Calculated properties

formula & space group & method & volume [Å^3/atom] \\
\hline
InBNAs & No. 160 & DFT (PBEsol) & 14.8 \\